First-principles data

r²SCAN+rVV10 predicts that the band of the Mo-N stretch of N bonded to two C and Mo (3 modes per cell) at the reacting site before the step O-Mo(NMe2)3* → O-MoH(NMe2)2* + MeN=CH2 (earlier: Mo(NMe2)4 binds at O-H and loses NMe2 as HNMe2) on α-cristobalite SiO2(101) with 4.9 single silanols per nm² (1.6 nm² cell) (remark: less sure, as it couples to atoms that were held) has a relative contribution of the named vibration to the band of 40 %.